Computed values

According to HSE06-D3(BJ)//r2SCAN+rVV10, the reaction O-H* + Sn(iPr)(NMe2)3 → O-Sn(iPr)(NMe2)2* + HNMe2 (first ligand exchange) on hydroxylated bixbyite In2O3(111), OH_br density = 3.4 nm⁻² (br = bridging) (1.78 nm² cell) (remark: r2SCAN+rVV10 missed its lab check on barriers; the path ends above the lowest product, and the step's own rise may be far lower) has an overall activation energy, largest rise from any state to a later one, with desorption included of 0.79 eV.
According to rev-vdW-DF2//r2SCAN+rVV10, the ligand transfer F* + HI → I* + HF, which hands I to a top Li atom (originally bonded to 5 F) on LiF surface with (100) orientation (1.18 nm² cell) (remark: r2SCAN+rVV10 missed its lab check on barriers; a higher saddle may lie on the way; no saddle was found; the ligand ends on another atom) has an overall energy barrier, desorption included (largest energy rise from any state to any later state) of 0.78 eV.
According to BEEF-vdW on rescaled rev-vdW-DF2 geometries, Cl in-diffusion at Al/Ni-terminated NiAl(110) (1.4 Cl atoms/nm², from its most stable site on the surface to that 2.15 to 4.3 Å deep) (remark: not checked against measurements; the saddle leads to a state with a displaced host atom) has an overall activation barrier Ea (not ZPE-corrected) of 6.80 eV.
At the RPBE on rescaled rev-vdW-DF2 geometries level, inward diffusion of H at the ferromagnetic Co(0001) surface (the most weakly bound atom of an adsorbed layer of 10.5 H atoms/nm² (5 per cell), with the others left on the surface, from its most stable site on the surface to that up to 2.15 Å deep) (remark: not checked against measurements) shows an overall activation barrier Ea (not ZPE-corrected) of 0.74 eV.
According to ωB97M-V//r2SCAN+rVV10 with a CCSD(T) cluster correction, the reaction H(g) + Cl* → HCl(g) (abstraction by a radical) at a surface C atom on diamond (110) face with all other surface sites capped by H atoms (a neighbouring C bears H, 1.07 nm² cell) (remark: r2SCAN+rVV10 missed its lab check on barriers; no saddle was found) has an overall activation energy, largest rise from any state to a later one, with desorption included of 0.22 eV.
At the HSE06-D3(BJ)//r2SCAN+rVV10 level, the etch step *W + *OH + HCl(g) → *W-Cl + H2O(g) (HCl turning OH into H2O; once the site has reacted with 1 HCl) on pristine monoclinic WO3(001) (1.08 nm² cell) (remark: not checked against measurements; a better way to the gas may need less; no saddle was found; the barrier from the intact adsorbed state is unknown) shows an overall energy barrier, desorption included (largest energy rise from any state to any later state) of 2.11 eV.
According to r2SCAN+rVV10, the ligand transfer F* + HCl → Cl* + HF, which hands Cl to a top Sc atom (originally bonded to 5 F) on 5-fold site on the ScF3(100) surface (1.62 nm² cell) (remark: this method missed its lab check on barriers; a barrierless path may exist; a higher saddle may lie on the way; a lower path may exist; a more strongly bound state lies off this path; the saddle covers only a later part of the step; the saddle may be that of another motion) has an overall energy barrier, desorption included (largest energy rise from any state to any later state) of 1.05 eV.
At the rev-vdW-DF2//r2SCAN+rVV10 level, the ligand transfer F* + GaCl3 → Cl* + GaFCl2, which hands Cl to a top In atom (originally bonded to 6 F) on InF3 surface with (01-12) orientation (1.17 nm² cell) (remark: r2SCAN+rVV10 missed its lab check on barriers; a higher saddle may lie on the way; a more strongly bound state lies off this path) shows an overall energy barrier, desorption included (largest energy rise from any state to any later state) of 1.47 eV.
According to RPBE//r2SCAN+rVV10, the reaction N-TaCl4* + N2H4 → N-TaCl3(NHNH2)* + HCl (co-reactant's ligand exchange; following N-H* + TaCl5 → N-TaCl4* + HCl; the grafted Ta is bonded to one N of the surface; one surface proton has also moved) on (0001) face of β-Si3N4 bearing 6.0 NH2 and 6.0 NH per 100 Å² (1.50 nm² cell) (remark: r2SCAN+rVV10 missed its lab check on barriers; a higher saddle may lie on the way; other bonds change too; the path ends above the lowest product, and the step's own rise may be far lower) has an overall activation energy (maximum energy increase from any state to any later state, including desorption) of 1.59 eV.
At the r2SCAN+rVV10 level, the ligand transfer F* + SiBr4 → Br* + SiFBr3, which hands Br to a top Ga atom (originally bonded to 3 F and 2 O) on fluorinated β-Ga2O3(010), with 11.6 F per nm² (1.37 nm² cell) (remark: this method missed its lab check on barriers; a more strongly bound state lies off this path; the saddle covers only part of the step; the surface is metastable, as it has a lower form) shows an overall energy barrier, desorption included (largest energy rise from any state to any later state) of 0.70 eV.
At the r2SCAN+rVV10 on rescaled rev-vdW-DF2 geometries level, outward migration of nitrogen at the Ru(10-15) stepped surface (1.0 N atoms/nm², from its most stable site up to 2.15 Å deep to that on the surface) (remark: the same calculation in rev-vdW-DF2 missed its lab check) shows an overall activation barrier Ea (not ZPE-corrected) of 0.02 eV.
At the HSE06-D3(BJ)//r2SCAN+rVV10 with a CCSD(T) cluster correction level, the etch step (*O)3SiCl + HF(g) + HF(g) → (*O)2SiClF + *OH + HF(g) (HF breaking the Si-O back bond, with a second HF as the proton's relay) on SiO2(101) (α-cristobalite, 4.9 Cl/nm²) (1.63 nm² cell) (remark: r2SCAN+rVV10 missed its lab check on barriers; a better way to the gas may need less) shows an overall activation energy (maximum energy rise from any state to any later state, desorption included) of 1.19 eV.
According to rev-vdW-DF2, outward diffusion of B at the Si-terminated PtSi(011) surface (axes b < a < c, 1.3 B atoms/nm², from its most stable site up to 2.37 Å deep to that on the surface) (remark: not checked against measurements; a host atom moved far off its site; a lower route may have been missed; the saddle leads to a state with a displaced host atom) has an overall activation barrier Ea (not ZPE-corrected) of 0.70 eV, a ZPE-corrected barrier minus uncorrected barrier of -0.05 eV and a pre-exp. factor (300 °C) of 1.3e+13 s⁻¹.
At the RPBE on rescaled rev-vdW-DF2 geometries level, near-surface N out-diffusion in Cu(110) (1.8 N atoms/nm², from its most stable site 2.15 to 4.3 Å deep to that up to 2.15 Å deep) (remark: the same calculation in rev-vdW-DF2 missed its lab check; a whole plane shifted sideways, so it may depend on the slab's size) shows an overall activation barrier Ea (not ZPE-corrected) of 0.68 eV.
According to BEEF-vdW on rescaled rev-vdW-DF2 geometries, inward migration of atomic nitrogen at the (100) surface of rhodium (the most weakly bound atom of an adsorbed layer of 10.4 N atoms/nm² (6 per cell), with the others left on the surface, from its most stable site on the surface to that up to 2.15 Å deep) (remark: not checked against measurements; metastable, as a structure with two adatoms bonded lies lower; a lower route may have been missed) has an overall activation barrier Ea (not ZPE-corrected) of 0.68 eV.
According to rev-vdW-DF2//r2SCAN+rVV10, the reaction SiH3(g) + H* → SiH4(g) (abstraction by a radical) at a surface Sn atom next to Ge on H-covered Ge(001)-2×1 (2.56 nm² cell) (remark: r2SCAN+rVV10 missed its lab check on barriers; no saddle was found) has an overall activation energy, largest rise from any state to a later one, with desorption included of 0.20 eV.
At the RPBE//r2SCAN+rVV10 level, the reaction OH* + HCOOH → O2CH* + H2O (surface group's replacement) on hydroxylated monoclinic HfO2(-111) surface bearing 2.3 terminal OH and 2.3 bridging OH per nm² (1.31 nm² cell) (remark: not checked against measurements; no saddle was found) shows an overall activation energy (maximum energy increase from any state to any later state, including desorption) of 0.55 eV.
At the rev-vdW-DF2//r2SCAN+rVV10 level, the ligand transfer F* + Sn(acac)2 → acac* + SnF(acac), which hands acac to a top Zr atom (originally bonded to 5 F and 3 O) on m-ZrO2(-111) fluorinated to 18.0 F per nm² (1.33 nm² cell) (remark: r2SCAN+rVV10 missed its lab check on barriers; a lower path may exist; a more strongly bound state lies off this path; the saddle covers only part of the step; the starting site has a lower form; the surface is metastable, as it has a lower form) shows an overall energy barrier, desorption included (largest energy rise from any state to any later state) of 1.22 eV.
According to rev-vdW-DF2, outward diffusion of H at the Sc-terminated ScSi(010) surface (axes c < a < b, the most weakly bound atom of an adsorbed layer of 10.3 H atoms/nm² (6 per cell), with the others left on the surface, from its most stable site up to 2.15 Å deep to that on the surface) (remark: not checked against measurements) has an overall activation barrier Ea (not ZPE-corrected) of 0.44 eV, a ZPE-corrected barrier minus uncorrected barrier of -0.01 eV and a pre-exp. factor (300 °C) of 9e+12 s⁻¹.
At the RPBE//r2SCAN+rVV10 level, the ligand transfer F* + Ga(CH3)3 → CH3* + GaF(CH3)2, which hands CH3 to a top Ga atom (originally bonded to 5 F) on 5-fold site on the GaF3(01-12) surface (2.01 nm² cell) (remark: r2SCAN+rVV10 missed its lab check on barriers; a more strongly bound state lies off this path; no saddle was found) shows an overall energy barrier, desorption included (largest energy rise from any state to any later state) of 1.03 eV.
According to ωB97M-V//r2SCAN+rVV10, the ligand transfer F* + Al(CH3)2(OCH3) → OCH3* + AlF(CH3)2, which hands OCH3 to a top Zr atom (originally bonded to 6 F) on β-ZrF4(100) surface (1.54 nm² cell) (remark: r2SCAN+rVV10 missed its lab check on barriers; a higher saddle may lie on the way; a lower path may exist; a more strongly bound state lies off this path) has an overall energy barrier, desorption included (largest energy rise from any state to any later state) of 1.84 eV.
According to RPBE on rescaled rev-vdW-DF2 geometries, inward diffusion of Cl at the Si-terminated IrSi(011) surface (axes b < a < c, 1.3 Cl atoms/nm², from its most stable site on the surface to that up to 2.15 Å deep) (remark: not checked against measurements; a whole plane shifted sideways, so it may depend on the slab's size; the saddle leads to a state with a displaced host atom) has an overall activation barrier Ea (not ZPE-corrected) of 7.11 eV.
According to rev-vdW-DF2//r2SCAN+rVV10, the reaction GeCl3* + H* → GeCl2* + HCl(g) (elimination from an adsorbed fragment; the group's Cl leaves with the other site's H) at the two atoms of one dimer (Si-GeCl3 and Si-H) on otherwise H-terminated Si(001)-(2×1) (2.36 nm² cell) (remark: not checked against measurements; the path ends above the lowest product, and the step's own rise may be far lower; the path's product lies well above the lowest; the saddle may be that of another motion) has an overall activation energy (maximum energy increase from any state to any later state, including desorption) of 2.75 eV.
According to rev-vdW-DF2, inward diffusion of H at the Si-terminated ZrSi2(021) surface (axes c < a < b, 1.6 H atoms/nm², from its most stable site up to 2.58 Å deep to that 2.58 to 5.16 Å deep) (remark: not checked against measurements) has an overall activation barrier Ea (not ZPE-corrected) of 0.53 eV, a ZPE-corrected barrier minus uncorrected barrier of -0.03 eV and a pre-exp. factor (300 °C) of 8.7e+12 s⁻¹.